We ran r²SCAN+rVV10 on the band of the antisymmetric deformation of SiH3 bonded to O (2 modes per cell) at the reacting site after the step Hf-O-H* + SiH3(NiPr2) → Hf-O-SiH3* + HNiPr2 (earlier: HfCl4 binds at O-H and loses Cl as HCl, then H2O replaces the grafted group's Cl with OH, releasing HCl (three times)) on hydroxylated α-cristobalite SiO2(101) (single silanols, 4.9 OH/nm²) (1.6 nm² cell) (remark: not checked against measurements; the product may have lower forms) and found that its IR intensity per cell with the field normal to the surface is 8.5 km/mol.